Computed values

1. MgZn2Te3 (P3m1), (11-20) slab, 4.4 Å slab: GGA-PBE avg. NN distance rNN 2.622 angstrom, geometric slab thickness excluding atomic radii 2.892 angstrom, shortest interatomic distance 2.590 angstrom
2. Nb8CN7 (P-3m1), neutral B interstitial, 32-atom cell: GGA-PBE density of states within about 0.4 eV of the Fermi energy 0.269 states/eV per atom
3. GaAl3N4 (P3m1), carbon substitutional on nitrogen (CN) (site 4 of 4), doped with 25% carbon and biaxially strained by +3% in the (0001) plane: HSE06+D3(BJ) calculated occupied-unoccupied gap 0.000 eV
4. Hf3TaSe7Te (P3m1), neutral missing selenium atom (VSe) (site 7 of 7), 36-atom supercell: PBE+D3(BJ) density of states within about 0.4 eV of the Fermi energy 0.404 states/eV per atom
5. PtNiAl2 (P21): GGA-PBEsol shortest interatomic distance 2.445 angstrom
6. Si5C (Imm2), (100) surface, 7.1 Å film: GGA-PBEsol surface energy per unit area 1.4 J/m^2
7. Co3NiSi8 (Pmmm), zinc substitutional on cobalt (ZnCo) (site 2 of 2), 1 in every 6 substituted: GGA-PBE density of states within about 0.4 eV of the Fermi energy 0.183 states/eV per atom
8. InBP2 (R3m), (11-20) slab, 3.7 Å slab: GGA-PBE calculated minimum direct band gap 1.185 eV
9. ScInSi2O7 (C2): MACE-MPA-0 (machine-learned potential) E_form -2.9 eV per atom
10. CdTe, (110) slab, 16.1 Å slab: GGA-PBEsol surface energy per unit area 0.3 J/m^2
11. VCoSi (F-43m): GGA-PBE isotropic shear modulus μ (Hill approximation) 105.1 GPa, modulus of elasticity (Hill average) 266.7 GPa, c11 319.6 GPa, c12 129.0 GPa
12. MgSiN2 (R-3m), (11-20) surface, 5.7 Å film: DFT-LDA (remark: doubtful: it includes the strain energy of another functional's geometry) surface energy per unit area 2.3 J/m^2
13. cubic Mg2Ge, (111) slab, 3.7 Å slab: rSCAN calculated minimum direct band gap 0.960 eV; vs experiment: bulk Mg2Ge (fluorite, Fm-3m): smallest direct gap 1.6 eV (Γ15 to Γ1 transition, from optical spectra)
14. CdHg3Zn2Te6 (P1), neutral Hg-on-Zn antisite (site 2 of 2), 24-atom cell: GGA-PBEsol mean outward relaxation of the nearest neighbours around the defect 0.136 angstrom, largest atomic shift in the host crystal 0.169 angstrom
15. Li2PtF6 (P42/mnm), (001) slab, 18.3 Å slab: HSE06@PBE calculated minimum direct band gap 4.616 eV
16. Mn2Fe3 (C2/m), (001) surface, 4.4 Å film: GGA-PBEsol E_vac − EF 4.0 eV
17. MgCd2ZnTe4 (I-4): GLLB-SC calculated energy gap 2.2 eV
18. ZrTi2SnTe8 (P2/m), In substituting for Sn, 1 in 4: r2SCAN+rVV10 density of states within about 0.4 eV of the Fermi energy 0.421 states/eV per atom
19. alpha-Sn, (110) slab, H-passivated thin film, t = 11.6 Å: SevenNet-0 (machine-learned potential) surface formation energy with respect to the bulk and H2 molecules 0.355 J/m^2
20. Sn3SSe2 (P-3m1), (10-10) slab, 7.2 Å slab: HSE IP 5.3 eV
21. TiNb (Cmmm), (100) slab, 6.5 Å slab: GGA-PBE surface energy per unit area 2.0 J/m^2
22. Ag2As2S3Te2Se (Cm): GGA-PBE E_form 0.0 eV per atom
23. chalcopyrite CuAlS2, bromine substitutional on sulfur (BrS), 1 in every 16 substituted: GGA-PBE calculated maximum gap around the Fermi energy 1.094 eV, calculated occupied-unoccupied gap 0.000 eV; vs experiment: undoped CuAlS2 (chalcopyrite, I-42d): band gap 3.5 eV
24. Ga2AlSb3 (P3m1): PBEsol+D3(BJ) calculated energy gap 0.5 eV